Calculated properties

Formula  Symmetry  Theory  Remark  Formation energy [eV/atom]
rhombohedral F6 In1 Na2 Tl1  R3, No. 146  r²SCAN+D4  doubtful: it includes the strain energy of another functional's geometry  -2.72
orthorhombic Si6 Ta1 V2  C222, No. 21  OFR2  doubtful: it includes the strain energy of another functional's geometry  -0.42
orthorhombic Ba1 Ca1 Fe1 O5 Sr1  Imm2, No. 44  OFR2  doubtful: it includes the strain energy of another functional's geometry  -2.45
orthorhombic Ir5 Mo1  Cmmm, No. 65  HSE06  -  -0.25
orthorhombic As3 Ga3 In2 N2  Imm2, No. 44  HSE06  -  -0.09
tetragonal Pd2 Ti3 Zn1  P4mm, No. 99  HSE06  doubtful: it includes the strain energy of another functional's geometry  -0.52
tetragonal Al1 Ga2 Pd4 Sc1  P4/mmm, No. 123  rev-vdW-DF2  doubtful: it includes the strain energy of another functional's geometry  -0.75
In2MnHgF6  Fm-3m  HSE06  -  -1.86
orthorhombic Cd1 Pb3 Te4  Cmmm, No. 65  LDA  doubtful: it includes the strain energy of another functional's geometry  -0.31
orthorhombic Co1 Cu3 Pt2  Cmcm, No. 63  r²SCAN  doubtful  -0.06
monoclinic Ca2 Co4 Ge4 Lu1 Y1  C2/m, No. 12  N12  -  -0.50
Ba4SrO5  I4/m  PBEsol  -  -2.63
monoclinic Mg2 Nb2 S7  C2/m, No. 12  MS1  -  -0.97
cubic Ag7 In1  Fm-3m, No. 225  PBEsol  -  -0.04
BaMgAu2In2  P-3m1  r²SCAN  -  -0.60
tetragonal ordered MgS0.2Te0.8  I-4m2, No. 119  PBEsol  -  -0.92
orthorhombic Ni1 Ru1 Ta1 W1  Pmmm, No. 47  r²SCAN  -  -0.10
Mn2GaGe  Fm-3m  PBEsol  -  -0.03
tetragonal Ba2 Ca1 La1 Sb2  P-4m2, No. 115  r²SCAN-L  -  -0.94
rhombohedral ordered Cd0.2Hg0.4Zn0.4S  R3m, No. 160  HSE06  -  -0.62
cubic Fe1 Ru1 Si1 Zr1  F-43m, No. 216  HSE06  -  -0.52
monoclinic ordered Cs0.25Rb0.25K0.5O  C2, No. 5  SCAN  -  -1.21
tetragonal Hf3 O8 Pb1  I-42m, No. 121  PBEsol  -  -2.84
orthorhombic Cd2 Mg1 Se2 Te1  Immm, No. 71  r²SCAN+rVV10  -  -0.79
tetragonal Nb1 Sc2 Zn1  P4/mmm, No. 123  RPA@r²SCAN  -  -0.10
Nb4Cu3  P6/mmm  HSE06  -  0.08
tetragonal Cu2 K1 O4 V1  I-42m, No. 121  r²SCAN  -  -1.68
orthorhombic Al1 Cu1 Hf2  Amm2, No. 38  vdW-DF3-opt2  -  -0.25
trigonal Al2 Ni1 Ti1  P3m1, No. 156  optB88-vdW  -  -0.20
hexagonal Cu1 Ni1 Sb2 Sr2  P-6m2, No. 187  PBEsol  -  -0.67
cubic ordered Ta0.5Nb0.5Mo  F-43m, No. 216  PBEsol  -  -0.09
orthorhombic C4 Hf1 Nb2 Ta1  Pmmm, No. 47  r²SCAN-L  -  -0.80